Relaxed structures from a DFT study of the reaction CH3* → CH2* + H* (decomposition of an adsorbed fragment; the group's H moves to a surface N atom that is three or more bonds from its site, and its C atom bonds to a surface In atom that is two bonds from its site) at two bonded surface atoms (In-CH3 and N-H) on otherwise clean InN(11-20)

They can include metastable forms and reference structures, such as a clean host or a free molecule. Learned potentials proposed many of the starting structures, and made any amorphous part.

A slab (CH20In40N40), relaxed in r2SCAN+rVV10 with the first 32 atoms held:
101
Lattice="12.2549 0 0 0 11.4112 0 0 0 25" pbc="T T F"
H 4.277 2.294 6
H 10.405 2.294 6
H 1.85 5.147 6
H 7.978 5.147 6
H 4.277 8 6
H 10.405 8 6
H 1.85 10.852 6
H 7.978 10.852 6
H 1.5 2.487 6.607
H 7.627 2.487 6.607
H 4.628 5.34 6.607
H 10.755 5.34 6.607
H 1.5 8.193 6.607
H 7.627 8.193 6.607
H 4.628 11.046 6.607
H 10.755 11.046 6.607
In 1.021 0 7.436
In 7.149 0 7.436
N 1.021 2.165 7.436
N 7.149 2.165 7.436
In 5.106 2.853 7.436
In 11.234 2.853 7.436
N 5.106 5.018 7.436
N 11.234 5.018 7.436
In 1.021 5.706 7.436
In 7.149 5.706 7.436
N 1.021 7.87 7.436
N 7.149 7.87 7.436
In 5.106 8.558 7.436
In 11.234 8.558 7.436
N 5.106 10.723 7.436
N 11.234 10.723 7.436
In 4.054 0.038 9.191
In 10.182 0.038 9.193
N 4.11 2.201 9.228
N 10.239 2.201 9.23
In 2.069 2.894 9.194
In 8.198 2.9 9.196
N 2.018 5.056 9.233
N 8.128 5.061 9.246
In 4.062 5.744 9.197
In 10.173 5.74 9.194
N 4.11 7.905 9.229
N 10.24 7.903 9.227
In 2.068 8.595 9.195
In 8.199 8.592 9.192
N 2.015 10.759 9.23
N 8.144 10.757 9.225
In 0.998 0.048 10.973
In 7.139 0.042 10.974
N 1.046 2.216 10.967
N 7.182 2.21 10.972
In 5.137 2.89 10.964
In 11.25 2.897 10.978
N 5.091 5.055 10.975
N 11.205 5.063 10.966
In 0.997 5.752 10.976
In 7.141 5.755 11.035
N 1.038 7.919 10.965
N 7.167 7.918 10.95
In 5.129 8.612 10.967
In 11.243 8.6 10.978
N 5.084 10.779 10.961
N 11.21 10.769 10.963
In 4.08 5.774 12.736
N 4.076 7.914 12.744
N 8.177 10.728 12.739
In 4.063 0.035 12.778
In 10.192 0.032 12.781
N 4.09 2.21 12.753
N 10.223 2.193 12.764
In 2.058 2.901 12.782
In 8.201 2.913 12.786
N 2.054 5.062 12.761
N 8.119 5.066 12.817
In 10.162 5.728 12.779
N 10.216 7.892 12.759
In 2.051 8.608 12.779
In 8.171 8.556 12.786
N 2.032 10.767 12.755
In 6.98 0.113 14.307
In 0.84 0.176 14.332
In 5.315 2.943 14.315
In 11.415 3.021 14.337
In 0.821 5.888 14.304
In 5.306 8.716 14.303
In 11.402 8.728 14.33
N 7.2 2.156 14.527
N 5.148 5.047 14.482
N 11.192 5.06 14.533
N 1.059 7.922 14.545
N 7.163 7.884 14.51
N 5.057 10.76 14.535
N 11.196 10.769 14.544
N 1.07 2.217 14.551
In 7.29 5.796 14.742
H 4.63 5.309 15.323
H 8.031 3.824 16.45
C 8.112 4.907 16.532
H 9.161 5.193 16.607
H 7.574 5.257 17.414

A slab (CH20In40N40), relaxed in r2SCAN+rVV10 with the first 32 atoms held:
101
Lattice="12.2549 0 0 0 11.4112 0 0 0 25" pbc="T T F"
H 4.277 2.294 6
H 10.405 2.294 6
H 1.85 5.147 6
H 7.978 5.147 6
H 4.277 8 6
H 10.405 8 6
H 1.85 10.852 6
H 7.978 10.852 6
H 1.5 2.487 6.607
H 7.627 2.487 6.607
H 4.628 5.34 6.607
H 10.755 5.34 6.607
H 1.5 8.193 6.607
H 7.627 8.193 6.607
H 4.628 11.046 6.607
H 10.755 11.046 6.607
In 1.021 0 7.436
In 7.149 0 7.436
N 1.021 2.165 7.436
N 7.149 2.165 7.436
In 5.106 2.853 7.436
In 11.234 2.853 7.436
N 5.106 5.018 7.436
N 11.234 5.018 7.436
In 1.021 5.706 7.436
In 7.149 5.706 7.436
N 1.021 7.87 7.436
N 7.149 7.87 7.436
In 5.106 8.558 7.436
In 11.234 8.558 7.436
N 5.106 10.723 7.436
N 11.234 10.723 7.436
In 10.188 0.041 9.2
In 4.058 0.05 9.196
N 4.12 2.209 9.233
N 10.238 2.203 9.231
In 2.077 2.886 9.194
In 8.197 2.895 9.181
N 2.012 5.051 9.228
N 8.135 5.06 9.232
In 4.052 5.736 9.186
In 10.18 5.74 9.192
N 4.114 7.9 9.23
N 10.244 7.905 9.238
In 2.072 8.599 9.194
In 8.205 8.599 9.194
N 2.017 10.76 9.234
N 8.144 10.758 9.24
N 7.157 2.178 10.938
In 1.017 0.04 10.992
In 7.129 0.016 10.998
N 1.047 2.205 10.964
In 5.118 2.89 11.006
In 11.261 2.896 10.974
N 5.09 5.06 10.952
N 11.21 5.066 10.964
In 1.001 5.752 10.971
In 7.119 5.778 10.979
N 1.06 7.923 10.98
N 7.173 7.949 10.996
In 5.117 8.621 10.963
In 11.264 8.607 10.98
N 5.076 10.777 10.977
N 11.214 10.773 10.979
In 8.189 2.935 12.651
N 2.042 5.05 12.747
N 8.144 5.078 12.71
In 4.075 5.73 12.722
In 10.198 0.039 12.796
In 4.092 0.06 12.806
N 4.121 2.214 12.784
N 10.201 2.2 12.756
In 2.076 2.883 12.77
In 10.178 5.748 12.766
N 4.13 7.893 12.77
N 10.228 7.918 12.781
In 2.089 8.598 12.794
In 8.209 8.586 12.78
N 2.063 10.758 12.786
N 8.143 10.773 12.843
In 0.86 0.19 14.348
In 11.407 3.033 14.32
In 0.831 5.863 14.309
In 5.315 8.717 14.306
In 11.461 8.738 14.336
In 7.038 0.297 14.443
N 1.062 2.235 14.546
N 7.154 2.457 14.546
N 5.065 5.029 14.482
N 11.173 5.077 14.539
N 5.181 10.766 14.549
In 7.208 5.422 14.629
N 7.178 7.656 14.554
N 1.096 7.898 14.554
N 11.208 10.774 14.56
In 4.849 2.826 14.758
H 4.612 5.485 15.277
H 7.653 8.059 15.367
C 7.761 3.378 15.519
H 8.858 3.345 15.552
H 7.371 3.252 16.533

A slab (CH20In40N40), relaxed in r2SCAN+rVV10 with the first 32 atoms held:
101
Lattice="12.2549 0 0 0 11.4112 0 0 0 25" pbc="T T F"
H 4.277 2.294 6
H 10.405 2.294 6
H 1.85 5.147 6
H 7.978 5.147 6
H 4.277 8 6
H 10.405 8 6
H 1.85 10.852 6
H 7.978 10.852 6
H 1.5 2.487 6.607
H 7.627 2.487 6.607
H 4.628 5.34 6.607
H 10.755 5.34 6.607
H 1.5 8.193 6.607
H 7.627 8.193 6.607
H 4.628 11.046 6.607
H 10.755 11.046 6.607
In 1.021 0 7.436
In 7.149 0 7.436
N 1.021 2.165 7.436
N 7.149 2.165 7.436
In 5.106 2.853 7.436
In 11.234 2.853 7.436
N 5.106 5.018 7.436
N 11.234 5.018 7.436
In 1.021 5.706 7.436
In 7.149 5.706 7.436
N 1.021 7.87 7.436
N 7.149 7.87 7.436
In 5.106 8.558 7.436
In 11.234 8.558 7.436
N 5.106 10.723 7.436
N 11.234 10.723 7.436
In 4.058 0.049 9.195
In 10.188 0.039 9.2
N 4.118 2.208 9.233
N 10.238 2.203 9.231
In 2.075 2.888 9.193
In 8.198 2.895 9.181
N 2.013 5.052 9.229
N 8.135 5.059 9.232
In 4.052 5.738 9.185
In 10.18 5.741 9.192
N 4.114 7.901 9.231
N 10.244 7.906 9.238
In 2.072 8.599 9.194
In 8.205 8.599 9.195
N 2.017 10.76 9.233
N 8.144 10.758 9.239
N 7.157 2.179 10.94
In 1.018 0.039 10.991
In 7.132 0.016 10.999
N 1.046 2.205 10.963
In 5.12 2.893 11
In 11.259 2.895 10.975
N 5.09 5.061 10.953
N 11.21 5.065 10.964
In 1 5.754 10.971
In 7.121 5.778 10.979
N 1.061 7.923 10.981
N 7.173 7.948 10.996
In 5.118 8.622 10.965
In 11.264 8.607 10.982
N 5.078 10.778 10.975
N 11.215 10.773 10.978
In 8.19 2.934 12.651
N 2.042 5.051 12.748
N 8.145 5.078 12.711
In 4.071 5.739 12.717
In 10.203 0.037 12.795
In 4.096 0.055 12.803
N 4.116 2.211 12.776
N 10.201 2.199 12.759
In 2.07 2.885 12.767
In 10.181 5.747 12.767
N 4.132 7.899 12.774
N 10.228 7.916 12.783
In 2.087 8.6 12.795
In 8.208 8.584 12.781
N 2.065 10.76 12.785
N 8.148 10.771 12.838
In 11.408 3.03 14.325
In 0.831 5.865 14.312
In 5.307 8.723 14.319
In 11.458 8.738 14.341
In 0.864 0.188 14.351
In 7.058 0.282 14.452
N 1.066 2.235 14.545
N 7.147 2.458 14.549
N 5.069 5.032 14.476
N 11.173 5.075 14.54
N 5.186 10.775 14.548
In 7.217 5.431 14.631
N 7.173 7.66 14.555
N 1.096 7.9 14.556
N 11.21 10.776 14.563
In 4.882 2.843 14.704
H 4.615 5.48 15.274
H 7.65 8.063 15.367
C 7.753 3.383 15.522
H 8.849 3.341 15.559
H 7.362 3.258 16.536

A slab (CH20In40N40), relaxed in r2SCAN+rVV10 with the first 32 atoms held:
101
Lattice="12.2549 0 0 0 11.4112 0 0 0 25" pbc="T T F"
H 4.277 2.294 6
H 10.405 2.294 6
H 1.85 5.147 6
H 7.978 5.147 6
H 4.277 8 6
H 10.405 8 6
H 1.85 10.852 6
H 7.978 10.852 6
H 1.5 2.487 6.607
H 7.627 2.487 6.607
H 4.628 5.34 6.607
H 10.755 5.34 6.607
H 1.5 8.193 6.607
H 7.627 8.193 6.607
H 4.628 11.046 6.607
H 10.755 11.046 6.607
In 1.021 0 7.436
In 7.149 0 7.436
N 1.021 2.165 7.436
N 7.149 2.165 7.436
In 5.106 2.853 7.436
In 11.234 2.853 7.436
N 5.106 5.018 7.436
N 11.234 5.018 7.436
In 1.021 5.706 7.436
In 7.149 5.706 7.436
N 1.021 7.87 7.436
N 7.149 7.87 7.436
In 5.106 8.558 7.436
In 11.234 8.558 7.436
N 5.106 10.723 7.436
N 11.234 10.723 7.436
In 4.052 0.04 9.196
In 10.186 0.039 9.192
N 4.11 2.202 9.231
N 10.236 2.202 9.227
In 2.07 2.889 9.199
In 8.194 2.898 9.187
N 2.016 5.053 9.237
N 8.134 5.063 9.235
In 4.052 5.741 9.198
In 10.181 5.744 9.177
N 4.113 7.903 9.234
N 10.243 7.905 9.241
In 2.071 8.6 9.198
In 8.198 8.597 9.189
N 2.013 10.761 9.237
N 8.142 10.757 9.233
N 7.135 2.203 10.938
N 11.281 5.048 10.925
In 1.037 0.036 11.01
In 7.11 0.041 10.968
N 1.079 2.207 10.997
In 5.091 2.887 10.992
In 11.289 2.878 10.953
N 5.036 5.058 11.012
In 1.061 5.767 11.006
In 7.075 5.763 10.965
N 1.078 7.931 11.003
N 7.133 7.93 10.961
In 5.086 8.625 10.986
In 11.284 8.615 10.97
N 5.054 10.788 11
N 11.236 10.776 10.957
In 10.167 5.759 12.59
In 10.202 0.042 12.746
N 10.195 2.205 12.703
In 8.178 2.914 12.694
N 8.157 5.067 12.654
In 8.207 8.604 12.693
N 8.172 10.752 12.746
In 4.073 0.056 12.839
N 4.077 2.239 12.831
In 2.025 2.915 12.837
In 4.104 5.748 12.834
N 4.101 7.897 12.816
N 10.225 7.908 12.755
N 2.041 10.759 12.838
N 2.016 5.081 12.875
In 2.044 8.582 12.859
In 7.063 0.209 14.346
In 5.275 8.746 14.347
In 0.838 0.213 14.389
In 11.237 2.914 14.394
In 5.32 2.951 14.395
In 0.724 5.829 14.43
In 11.37 8.785 14.361
N 7.274 2.266 14.545
N 5.423 5.1 14.532
N 7.205 7.839 14.516
N 0.957 2.294 14.596
N 10.848 5.035 14.587
In 7.613 5.66 14.641
N 0.971 7.871 14.588
N 5.158 10.789 14.581
N 11.159 10.832 14.562
H 7.695 8.311 15.282
H 4.954 5.424 15.383
C 9.823 5.56 15.518
H 9.969 6.639 15.703
H 9.841 5.055 16.485

A slab (CH20In40N40), relaxed in r2SCAN+rVV10 with the first 32 atoms held:
101
Lattice="12.2549 0 0 0 11.4112 0 0 0 25" pbc="T T F"
H 4.277 2.294 6
H 10.405 2.294 6
H 1.85 5.147 6
H 7.978 5.147 6
H 4.277 8 6
H 10.405 8 6
H 1.85 10.852 6
H 7.978 10.852 6
H 1.5 2.487 6.607
H 7.627 2.487 6.607
H 4.628 5.34 6.607
H 10.755 5.34 6.607
H 1.5 8.193 6.607
H 7.627 8.193 6.607
H 4.628 11.046 6.607
H 10.755 11.046 6.607
In 1.021 0 7.436
In 7.149 0 7.436
N 1.021 2.165 7.436
N 7.149 2.165 7.436
In 5.106 2.853 7.436
In 11.234 2.853 7.436
N 5.106 5.018 7.436
N 11.234 5.018 7.436
In 1.021 5.706 7.436
In 7.149 5.706 7.436
N 1.021 7.87 7.436
N 7.149 7.87 7.436
In 5.106 8.558 7.436
In 11.234 8.558 7.436
N 5.106 10.723 7.436
N 11.234 10.723 7.436
In 4.061 0.045 9.196
In 10.184 0.041 9.193
N 4.115 2.207 9.233
N 10.234 2.206 9.23
In 2.076 2.886 9.193
In 8.19 2.894 9.186
N 2.014 5.05 9.228
N 8.131 5.058 9.236
In 4.055 5.742 9.186
In 10.172 5.741 9.186
N 4.115 7.903 9.236
N 10.245 7.902 9.238
In 2.075 8.601 9.197
In 8.2 8.599 9.2
N 2.017 10.762 9.232
N 8.147 10.76 9.235
N 7.146 2.165 10.935
In 1.017 0.037 10.988
N 1.042 2.205 10.968
In 5.115 2.89 11.001
In 11.259 2.892 10.967
N 5.081 5.06 10.963
N 11.22 5.063 10.97
In 1.004 5.771 10.956
In 7.111 5.798 10.98
N 1.053 7.934 10.988
N 7.181 7.959 10.991
In 5.119 8.61 10.987
In 11.253 8.614 10.981
N 5.079 10.768 10.965
N 11.215 10.778 10.97
In 7.134 11.407 11.002
In 8.157 2.935 12.649
N 10.178 2.204 12.745
N 2.028 5.041 12.74
N 8.142 5.063 12.699
In 4.074 5.766 12.724
In 10.134 5.775 12.687
In 4.113 0.029 12.801
In 10.189 0.028 12.776
N 4.104 2.194 12.772
In 2.068 2.874 12.767
N 4.106 7.919 12.796
N 10.224 7.921 12.786
In 2.082 8.615 12.806
N 2.067 10.769 12.781
N 8.151 10.765 12.837
In 8.161 8.55 12.873
In 0.924 5.898 14.304
In 11.41 8.779 14.348
In 0.906 0.181 14.365
In 7.048 0.272 14.445
In 11.368 2.867 14.353
In 5.402 8.678 14.351
N 7.131 2.47 14.548
N 5.026 5.011 14.485
N 11.229 5.01 14.467
N 5.187 10.75 14.527
N 1.075 2.249 14.577
In 7.178 5.533 14.619
N 7.197 7.665 14.574
N 1.048 7.926 14.577
N 11.224 10.828 14.556
In 4.888 2.846 14.68
H 10.753 5.353 15.303
H 4.577 5.462 15.284
C 7.732 3.437 15.49
H 8.834 3.377 15.522
H 7.363 3.314 16.513
